DFT results

formula  space group  system  functional  result
tetragonal ZnCuAgGeTe4  I-4, no. 82  biaxial ε∥ = -1.5%, (001) plane  r2SCAN  N(E) within ~0.2 eV of EF 0.064 states/eV per atom; energy difference ΔE with respect to the unstrained lattice 2.405 meV per atom; direction-averaged in-plane stress σip (positive for tension) -0.903 GPa
CaF2-type Ga2Pt  -  uniaxially strained by -1% along [001]  HSE06  N(E) within ~0.2 eV of EF 0.318 states/eV per atom; mean magnitude of the group velocity on the Fermi surface 12.77 10⁵ m/s; energy difference ΔE with respect to the unstrained lattice 0.409 meV per atom; σ (uniaxial, tension positive) -0.609 GPa
cubic ordered Mg0.25Hg0.75O  P-43m, no. 215  -  AM05  N(E) within ~0.2 eV of EF 0.239 states/eV per atom
tetragonal V2Cu3Zn intermetallic  P4/mmm, no. 123  -  v2-sregTM  N(E) within ~0.2 eV of EF 0.883 states/eV per atom
orthorhombic Hf2RuN (hafnium ruthenium nitride)  Immm, no. 71  -  HSE06  N(E) within ~0.2 eV of EF 0.457 states/eV per atom; mean magnitude of the group velocity on the Fermi surface 4.265 10⁵ m/s
ε-dititanium nitride  P42/mnm, no. 136  -  WC  N(E) within ~0.2 eV of EF 0.499 states/eV per atom
D019 Ir3Mo  -  -  HSE06  N(E) within ~0.2 eV of EF 0.411 states/eV per atom
GdIr2Ga2  I4/mmm  -  PBEsol  N(E) within ~0.2 eV of EF 0.529 states/eV per atom; degree of spin polarisation around EF -13.09 %; shear modulus (VRH average) 54.07 GPa; VRH Young's modulus 144.5 GPa; C11 202.0 GPa; C12 116.2 GPa
cubic ZrFe4Au intermetallic  F-43m, no. 216  -  HISS  N(E) within ~0.2 eV of EF 0.402 states/eV per atom; degree of spin polarisation around EF 19.02 %; highest spin moment of any atom 3.110 μB
tetragonal BaPtCd3 intermetallic  I4mm, no. 107  -  HSE06  N(E) within ~0.2 eV of EF 0.407 states/eV per atom
tetragonal Sr2CaRuO6 (strontium calcium ruthenium oxide)  I4/m, no. 87  -  PBEsol  N(E) within ~0.2 eV of EF 0.423 states/eV per atom; degree of spin polarisation around EF 82.54 %; highest spin moment of any atom 1.056 μB
Ni3Mg2Si Laves phase  -  -  r2SCAN  N(E) within ~0.2 eV of EF 0.378 states/eV per atom
rhombohedral Y2In2S (yttrium indium sulfide)  R-3m, no. 166  -  LDA  N(E) within ~0.2 eV of EF 0.640 states/eV per atom
trigonal Ru5Ge (ruthenium germanide)  P-3m1, no. 164  -  HSE06  N(E) within ~0.2 eV of EF 0.789 states/eV per atom
tetragonal NbTaSi2P2  P4mm, no. 99  -  BEEF-vdW  N(E) within ~0.2 eV of EF 0.256 states/eV per atom
trigonal V2HfSiC4  P3m1, no. 156  -  r2SCAN+rVV10  N(E) within ~0.2 eV of EF 0.381 states/eV per atom